Calculated properties

C14H16FN5O3 (P-1) by r2SCAN+rVV10 shifted to the HSE06 gap => long-wavelength refractive index 1.83, electronic dielectric constant 3.35, index of refraction at 589 nm 1.92, birefringence Δn at long wavelengths 0.514, double refraction for 589 nm light 0.646, Abbe number Vd 11
CuCd2NpO6 (C2/m) by r2SCAN shifted to the HSE06 gap => long-wavelength refractive index 2.23, electronic dielectric constant 4.99, index of refraction at 589 nm 2.35, birefringence Δn at long wavelengths 0.136, double refraction for 589 nm light 0.199, Abbe number Vd 11
indium monosulfide (R-3m) by r2SCAN shifted to the HSE06 gap => long-wavelength refractive index 3.25, electronic dielectric constant 10.6, index of refraction at 589 nm 3.97, birefringence Δn at long wavelengths 0.479, double refraction for 589 nm light 0.552, E_onset (direct absorption, α = 1/μm) 1.49 eV
Ba2 N3 Nb1 (Cmce) by r2SCAN shifted to the HSE06 gap => long-wavelength refractive index 2.43, electronic dielectric constant 5.90, index of refraction at 589 nm 2.59, birefringence Δn at long wavelengths 0.120, double refraction for 589 nm light 0.137, Abbe number Vd 10
Ag1 Br6 K1 Te1 (P312) by r2SCAN+rVV10 shifted to the HSE06 gap => long-wavelength refractive index 2.14, electronic dielectric constant 4.60, index of refraction at 589 nm 2.31, birefringence Δn at long wavelengths 0.061, double refraction for 589 nm light 0.103, Abbe number Vd 8.0
Ca3BiTe (Cmce) by r2SCAN shifted to the HSE06 gap + spin-orbit coupling => long-wavelength refractive index 3.24, electronic dielectric constant 10.5, index of refraction at 589 nm 3.40, birefringence Δn at long wavelengths 0.063, double refraction for 589 nm light 0.551, E_onset (direct absorption, α = 1/μm) 0.86 eV
Al2 Ba1 Se4 (Cccm) by r2SCAN+rVV10 shifted to the HSE06 gap => long-wavelength refractive index 2.22, electronic dielectric constant 4.91, index of refraction at 589 nm 2.30, birefringence Δn at long wavelengths 0.070, double refraction for 589 nm light 0.080, Abbe number Vd 20
Al1 As2 Li1 Na2 (Cmce) by r2SCAN shifted to the HSE06 gap => long-wavelength refractive index 2.70, electronic dielectric constant 7.29, index of refraction at 589 nm 3.09, birefringence Δn at long wavelengths 0.104, double refraction for 589 nm light 0.238, E_onset (direct absorption, α = 1/μm) 2.15 eV
Bi1 In3 S4 (Cc) by r2SCAN+rVV10 shifted to the HSE06 gap => long-wavelength refractive index 3.09, electronic dielectric constant 9.55, index of refraction at 589 nm 3.82, birefringence Δn at long wavelengths 0.054, double refraction for 589 nm light 0.658, E_onset (direct absorption, α = 1/μm) 1.35 eV
Ruddlesden–Popper Li2CaTa2O7 (Pnma) by r2SCAN shifted to the HSE06 gap => long-wavelength refractive index 1.99, electronic dielectric constant 3.98, index of refraction at 589 nm 2.04, birefringence Δn at long wavelengths 0.046, double refraction for 589 nm light 0.046, Abbe number Vd 33
F5 La1 Mn1 (C2/c) by r2SCAN+U shifted to the HSE06 gap => long-wavelength refractive index 1.47, electronic dielectric constant 2.17, index of refraction at 589 nm 1.48, birefringence Δn at long wavelengths 0.021, double refraction for 589 nm light 0.022, Abbe number Vd 70
Co(SO4)2 (P1) by r2SCAN+U shifted to the HSE06 gap => long-wavelength refractive index 2.10, electronic dielectric constant 4.42, index of refraction at 589 nm 2.03, birefringence Δn at long wavelengths 0.277, double refraction for 589 nm light 0.433, E_onset (direct absorption, α = 1/μm) 1.42 eV
Cu1 Nb1 O3 (C2/m) by r2SCAN shifted to the HSE06 gap => long-wavelength refractive index 2.33, electronic dielectric constant 5.41, index of refraction at 589 nm 2.60, birefringence Δn at long wavelengths 0.218, double refraction for 589 nm light 0.296, E_onset (direct absorption, α = 1/μm) 2.25 eV
C28H40N2 (P-1) by r2SCAN+rVV10 shifted to the HSE06 gap => long-wavelength refractive index 1.69, electronic dielectric constant 2.85, index of refraction at 589 nm 1.72, birefringence Δn at long wavelengths 0.216, double refraction for 589 nm light 0.247, Abbe number Vd 27
Ca3UO6 (R-3) by r2SCAN shifted to the HSE06 gap + spin-orbit coupling => long-wavelength refractive index 1.87, electronic dielectric constant 3.48, index of refraction at 589 nm 1.90, birefringence Δn at long wavelengths 0.016, double refraction for 589 nm light 0.018, Abbe number Vd 34
PbO (P63mc) by r2SCAN+rVV10 shifted to the HSE06 gap => long-wavelength refractive index 2.37, electronic dielectric constant 5.59, index of refraction at 589 nm 2.52, birefringence Δn at long wavelengths 0.003, double refraction for 589 nm light 0.002, E_onset (direct absorption, α = 1/μm) 2.96 eV; vs expt.: PbO (phase not stated): refractive index = 2.6 (approximate), size of the birefringence = 0.13
Cu1 Np1 Se2 (P2_1/c) by r2SCAN shifted to the HSE06 gap => long-wavelength refractive index 3.17, electronic dielectric constant 10.0, index of refraction at 589 nm 3.71, birefringence Δn at long wavelengths 0.163, double refraction for 589 nm light 0.432, E_onset (direct absorption, α = 1/μm) 1.58 eV
Cu3 Er2 S5 Tl1 (Cmcm) by r2SCAN shifted to the HSE06 gap => long-wavelength refractive index 2.73, electronic dielectric constant 7.46, index of refraction at 589 nm 2.98, birefringence Δn at long wavelengths 0.102, double refraction for 589 nm light 0.165, E_onset (direct absorption, α = 1/μm) 2.70 eV
Br1 Co1 O4 Tc1 (P-1) by r2SCAN+U+rVV10 shifted to the HSE06 gap => long-wavelength refractive index 2.26, electronic dielectric constant 5.12, index of refraction at 589 nm 2.56, birefringence Δn at long wavelengths 0.071, double refraction for 589 nm light 0.215, E_onset (direct absorption, α = 1/μm) 2.19 eV
La2 O6 U1 (Immm) by r2SCAN shifted to the HSE06 gap => long-wavelength refractive index 2.26, electronic dielectric constant 5.13, index of refraction at 589 nm 2.36, birefringence Δn at long wavelengths 0.032, double refraction for 589 nm light 0.032, Abbe number Vd 16
C8H9F2N3O4 (P2_1) by r2SCAN+rVV10 shifted to the HSE06 gap => long-wavelength refractive index 1.67, electronic dielectric constant 2.77, index of refraction at 589 nm 1.69, birefringence Δn at long wavelengths 0.153, double refraction for 589 nm light 0.172, Abbe number Vd 32
Br9 Cr2 Cs3 (P6_3/mmc) by r2SCAN+U+rVV10 shifted to the HSE06 gap => long-wavelength refractive index 1.93, electronic dielectric constant 3.71, index of refraction at 589 nm 2.01, birefringence Δn at long wavelengths 0.020, double refraction for 589 nm light 0.026, Abbe number Vd 13
KGeF3 (P21/m) by r2SCAN+rVV10 shifted to the HSE06 gap => long-wavelength refractive index 1.59, electronic dielectric constant 2.51, index of refraction at 589 nm 1.62, birefringence Δn at long wavelengths 0.126, double refraction for 589 nm light 0.159, Abbe number Vd 26
Cl6 Cu1 K1 Sb1 (P1) by r2SCAN+rVV10 shifted to the HSE06 gap => long-wavelength refractive index 1.93, electronic dielectric constant 3.72, index of refraction at 589 nm 2.03, birefringence Δn at long wavelengths 0.152, double refraction for 589 nm light 0.221, E_onset (direct absorption, α = 1/μm) 2.42 eV
At1 Cd2 P1 (I-42d) by r2SCAN+rVV10 shifted to the HSE06 gap => long-wavelength refractive index 2.63, electronic dielectric constant 6.92, index of refraction at 589 nm 2.93, birefringence Δn at long wavelengths 0.034, double refraction for 589 nm light 0.041, E_onset (direct absorption, α = 1/μm) 1.54 eV
beryllium telluride (P4_2/mnm) by r2SCAN shifted to the HSE06 gap => long-wavelength refractive index 2.55, electronic dielectric constant 6.49, index of refraction at 589 nm 2.69, birefringence Δn at long wavelengths 0.049, double refraction for 589 nm light 0.070, Abbe number Vd 15; vs expt.: BeTe (F-43m): refractive index = 2.65 (at 589 nm); BeTe (zinc blende, F-43m): electronic permittivity = 7 (298 K, infrared reflection)
As2 Au2 K1 Na3 (Pm) by r2SCAN shifted to the HSE06 gap => long-wavelength refractive index 3.17, electronic dielectric constant 10.1, index of refraction at 589 nm 2.98, birefringence Δn at long wavelengths 1.194, double refraction for 589 nm light 2.034, E_onset (direct absorption, α = 1/μm) 1.33 eV
Cs2Ca2Be3F12 (P213) by r2SCAN shifted to the HSE06 gap => long-wavelength refractive index 1.41, electronic dielectric constant 1.98, index of refraction at 589 nm 1.41, Abbe number Vd 110, E_onset (direct absorption, α = 1/μm) 9.83 eV, calculated E_onset − Eg 0.40 eV
Ba2 H6 Mn1 O16 P4 (P2_1/c) by r2SCAN+U shifted to the HSE06 gap => long-wavelength refractive index 1.63, electronic dielectric constant 2.65, index of refraction at 589 nm 1.64, birefringence Δn at long wavelengths 0.034, double refraction for 589 nm light 0.035, Abbe number Vd 77
O4 Ta1 V1 (I4_1md) by r2SCAN+U shifted to the HSE06 gap => long-wavelength refractive index 2.24, electronic dielectric constant 5.03, index of refraction at 589 nm 2.35, birefringence Δn at long wavelengths 0.032, double refraction for 589 nm light 0.002, Abbe number Vd 11
Mo1 O5 Sb1 (P2_1/c) by r2SCAN+U shifted to the HSE06 gap => long-wavelength refractive index 2.28, electronic dielectric constant 5.19, index of refraction at 589 nm 2.44, birefringence Δn at long wavelengths 0.137, double refraction for 589 nm light 0.202, E_onset (direct absorption, α = 1/μm) 2.45 eV
Ba2 Pb1 S6 U1 (C2/m) by r2SCAN+rVV10 shifted to the HSE06 gap => long-wavelength refractive index 2.70, electronic dielectric constant 7.29, index of refraction at 589 nm 3.31, birefringence Δn at long wavelengths 0.047, double refraction for 589 nm light 0.100, E_onset (direct absorption, α = 1/μm) 2.15 eV